At the DFT-r2SCAN level, an H atom (neighbours Ga at 1.53 Å (which has 3 O); nearest O at 2.43 and 2.58 Å) at an O vacancy holding two H (charge 0; as two H on metals; the missing O was bonded to 2 Ga; nearest metals Ga at 1.7 Å, Ga at 1.9 Å, Ga at 2.6 Å, In at 3.4 Å and In at 3.5 Å) in a-In-Ga-O (cation ratio In:Ga = 1:2) (remark: such values missed their lab check, which had only other elements; a learned potential made the glass; includes a lasting rearrangement of the glass) shows a NQCC C_Q for ²H of 0.085 MHz and an asymmetry parameter of the nuclear quadrupole interaction of 0.12.
According to HSE06 on r2SCAN geometries, an H atom (of a hydroxyl; nearest O at 1.000 and 1.71 Å; its O has Zn at 1.96 Å (which has 4 O), Zn at 2.18 Å (5 O), In at 2.28 Å (6 O)) at interstitial H (charge -1; as a hydroxyl; nearest metals Zn at 2.5 Å, Zn at 2.7 Å, In at 2.8 Å, Zn at 2.8 Å and In at 3.1 Å) in a-In-Zn-O (cation ratio In:Zn = 1:2) (remark: such values missed their lab check, which had only other elements; a learned potential made the glass; it may ionize in a larger cell; metals trap two of the electrons, and in HSE06 such forms are almost never as stable as charge +1; includes a lasting rearrangement of the glass) has a NQCC C_Q for ²H of 0.194 MHz and an asymmetry parameter of the nuclear quadrupole interaction of 0.03.
At the DFT-r2SCAN level, an H atom (of a hydroxyl; nearest O at 0.980 and 1.81 Å; its O has In at 2.20 Å (which has 6 O), In at 2.32 Å (6 O)) at interstitial H (charge -1; as a hydroxyl; nearest metals In at 2.5 Å, In at 2.7 Å, In at 2.8 Å, In at 3.2 Å and In at 3.3 Å) in a-InGaZnO (In:Ga:Zn = 4:1:1) (remark: such values missed their lab check, which had only other elements; a learned potential made the glass; metals trap two of the electrons, and in HSE06 such forms are almost never as stable as charge +1; includes a lasting rearrangement of the glass) shows a NQCC C_Q for ²H of 0.249 MHz and an asymmetry parameter of the nuclear quadrupole interaction of 0.11.
At the LAK on r2SCAN geometries level, an H atom (neighbours In at 1.83 Å (which has 4 O), In at 2.09 Å (4 O); nearest O at 2.42 and 2.53 Å) at an O vacancy holding one H (charge +1; as H on metal; the missing O was bonded to 3 In and 1 Zn; nearest metals In at 2.1 Å, In at 2.2 Å, Zn at 2.2 Å, In at 2.4 Å and Ga at 2.9 Å) in a-InGaZnO (In:Ga:Zn = 3:1:1) (remark: such values missed their lab check, which had only other elements; a learned potential made the glass) shows a NQCC C_Q for ²H of 0.042 MHz and an asymmetry parameter of the nuclear quadrupole interaction of 0.44.
According to HSE06 on r2SCAN geometries, an H atom (of a hydroxyl; nearest O at 0.970 and 1.91 Å; its O has Zn at 1.97 Å (which has 5 O), Zn at 2.07 Å (5 O), Zn at 2.09 Å (5 O)) at interstitial H (charge +1; as a hydroxyl; nearest metals Zn at 2.4 Å, Zn at 2.4 Å, Zn at 2.5 Å, Zn at 2.7 Å and In at 2.7 Å) in amorphous In-Ga-Zn oxide (In:Ga:Zn = 1:1:4) (remark: such values missed their lab check, which had only other elements; a learned potential made the glass) has a NQCC C_Q for ²H of 0.274 MHz and an asymmetry parameter of the nuclear quadrupole interaction of 0.02.
According to DFT-r2SCAN, an H atom (neighbours Zn at 1.66 Å (which has 3 O), Zn at 1.68 Å (3 O); nearest O at 2.76 and 2.76 Å) at two interstitial H from a split H2 (charge 0; as one H on metal and a hydroxyl; the metals nearest to either H are Zn at 1.7 Å, Zn at 1.7 Å, Zn at 2.3 Å, Ga at 2.4 Å and Ga at 2.6 Å) in InGaZnO4 (amorphous, low density, 5.53 g/cm³) (remark: such values missed their lab check, which had only other elements; a learned potential made the glass) has a NQCC C_Q for ²H of 0.054 MHz and an asymmetry parameter of the nuclear quadrupole interaction of 0.65.
According to HSE06 on r2SCAN geometries, an H atom (neighbours In at 1.88 Å (which has 5 O), In at 1.94 Å (4 O); nearest O at 2.64 and 2.65 Å) at an O vacancy holding one H (charge +1; as H on metal; the missing O was bonded to 3 In; nearest metals In at 1.9 Å, In at 2.0 Å, In at 2.1 Å, Zn at 3.5 Å and In at 3.5 Å) in a-In-Zn-O (cation ratio In:Zn = 5:1) (remark: such values missed their lab check, which had only other elements; a learned potential made the glass) has a NQCC C_Q for ²H of 0.058 MHz and an asymmetry parameter of the nuclear quadrupole interaction of 0.08.
According to LAK on r2SCAN geometries, an H atom (of a hydroxyl; nearest O at 0.971 and 2.19 Å; its O has Ga at 2.19 Å (which has 6 O), In at 2.25 Å (5 O), In at 2.31 Å (6 O)) at interstitial H (charge +1; as a hydroxyl; nearest metals Ga at 2.5 Å, In at 2.6 Å, Ga at 2.6 Å, In at 2.6 Å and Ga at 2.7 Å) in a-In-Ga-O (cation ratio In:Ga = 1:5) (remark: such values missed their lab check, which had only other elements; a learned potential made the glass) has a NQCC C_Q for ²H of 0.279 MHz and an asymmetry parameter of the nuclear quadrupole interaction of 0.01.
At the HSE06 on r2SCAN geometries level, an H atom (neighbours Ga at 1.68 Å (which has 3 O), Ga at 1.73 Å (3 O); nearest O at 2.69 and 2.82 Å) at an O vacancy holding one H (charge +1; as H on metal; the missing O was bonded to 3 Ga; nearest metals Ga at 1.6 Å, Ga at 2.2 Å, Ga at 2.7 Å, Zn at 3.2 Å and Ga at 3.5 Å) in a-Ga-Zn-O (cation ratio Ga:Zn = 2:1) (remark: such values missed their lab check, which had only other elements; a learned potential made the glass) shows a NQCC C_Q for ²H of 0.064 MHz and an asymmetry parameter of the nuclear quadrupole interaction of 0.57.
According to DFT-r2SCAN, an H atom (neighbours In at 1.78 Å (which has 4 O), In at 2.36 Å (5 O); nearest O at 2.45 and 2.60 Å) at an O vacancy holding two H (charge +2; as one H on metal and a hydroxyl; the missing O was bonded to 3 In and 1 Zn; nearest metals In at 2.0 Å, Zn at 2.3 Å, In at 2.4 Å, In at 2.8 Å and Zn at 2.8 Å) in a-InGaZnO (In:Ga:Zn = 2:1:3) (remark: such values missed their lab check, which had only other elements; a learned potential made the glass) has a NQCC C_Q for ²H of 0.049 MHz and an asymmetry parameter of the nuclear quadrupole interaction of 0.20.
According to HSE06 on r2SCAN geometries, an H atom (neighbours Zn at 1.69 Å (which has 3 O), Ga at 1.79 Å (4 O); nearest O at 2.46 and 2.51 Å) at interstitial H (charge -1; as H on metal; nearest metals Zn at 1.7 Å, Ga at 1.8 Å, Ga at 2.7 Å, Zn at 2.8 Å and Zn at 3.0 Å) in a-Ga-Zn-O (cation ratio Ga:Zn = 1:2) (remark: such values missed their lab check, which had only other elements; a learned potential made the glass; usually not the lowest form at this charge; includes a lasting rearrangement of the glass) has a NQCC C_Q for ²H of 0.065 MHz and an asymmetry parameter of the nuclear quadrupole interaction of 0.20.
At the LAK on r2SCAN geometries level, an H atom (neighbours Ga at 1.56 Å (which has 3 O), In at 2.34 Å (4 O); nearest O at 2.69 and 2.75 Å; H at 2.15 Å) at an O vacancy holding two H (charge 0; as two H on metals; the missing O was bonded to 1 In and 2 Ga; nearest metals Ga at 2.0 Å, In at 2.1 Å, Ga at 2.5 Å, In at 3.0 Å and Ga at 3.4 Å) in a-InGaZnO (In:Ga:Zn = 2:3:1) (remark: such values missed their lab check, which had only other elements; a learned potential made the glass) shows a NQCC C_Q for ²H of 0.082 MHz and an asymmetry parameter of the nuclear quadrupole interaction of 0.12.
According to LAK on r2SCAN geometries, an H atom (of a hydroxyl; nearest O at 0.973 and 1.92 Å; its O has In at 2.10 Å (which has 6 O), In at 2.20 Å (5 O), In at 2.32 Å (6 O)) at interstitial H (charge +1; as a hydroxyl; nearest metals Zn at 2.3 Å, In at 2.5 Å, In at 2.5 Å, In at 2.7 Å and In at 2.8 Å) in a-In-Zn-O (cation ratio In:Zn = 1:3) (remark: such values missed their lab check, which had only other elements; a learned potential made the glass) has a NQCC C_Q for ²H of 0.269 MHz and an asymmetry parameter of the nuclear quadrupole interaction of 0.08.
According to HSE06 on r2SCAN geometries, an H atom (neighbours Ga at 1.69 Å (which has 4 O), In at 2.19 Å (5 O); nearest O at 2.38 and 2.42 Å) at interstitial H (charge -1; as H on metal; nearest metals Ga at 1.7 Å, In at 2.2 Å, In at 2.8 Å, Ga at 2.9 Å and Ga at 3.1 Å) in amorphous In-Ga oxide (In:Ga = 2:1) (remark: such values missed their lab check, which had only other elements; a learned potential made the glass; the structure isn't a minimum in HSE06; usually not the lowest form at this charge) has a NQCC C_Q for ²H of 0.063 MHz and an asymmetry parameter of the nuclear quadrupole interaction of 0.14.
According to LAK on r2SCAN geometries, an H atom (neighbours Ga at 1.61 Å (which has 4 O), Zn at 1.78 Å (3 O); nearest O at 2.26 and 2.57 Å) at an O vacancy with one H 3.8 Å away (charge -1; as H on metal; the missing O was bonded to 1 Ga and 2 Zn; the metals nearest to the vacant site are In at 1.6 Å, In at 1.8 Å, Zn at 1.9 Å, Zn at 3.5 Å and In at 3.6 Å) in a-InGaZnO (In:Ga:Zn = 5:1:3) (remark: such values missed their lab check, which had only other elements; a learned potential made the glass; it may ionize in a larger cell; metals trap two of the electrons, and in HSE06 such forms are almost never as stable as charge +1) has a NQCC C_Q for ²H of 0.083 MHz and an asymmetry parameter of the nuclear quadrupole interaction of 0.25.
At the HSE06 on r2SCAN geometries level, an H atom (neighbours Ga at 1.53 Å (which has 3 O); nearest O at 2.49 and 2.75 Å) at an O vacancy holding one H (charge +1; as H on metal; the missing O was bonded to 3 Ga; nearest metals Ga at 1.7 Å, Ga at 2.7 Å, Ga at 2.8 Å, Ga at 3.1 Å and Ga at 3.4 Å) in a-Ga-Zn-O (cation ratio Ga:Zn = 5:1) (remark: such values missed their lab check, which had only other elements; a learned potential made the glass) shows a NQCC C_Q for ²H of 0.084 MHz and an asymmetry parameter of the nuclear quadrupole interaction of 0.08.